Simulation summary

Calculations on ordered CuI0.75Cl0.25 in P-43m, #215 with WC (remark: doubtful: it includes the strain energy of another functional's geometry) yield an E_mix (ref. CuI and CuCl, both F-43m) of 21.94 meV/atom.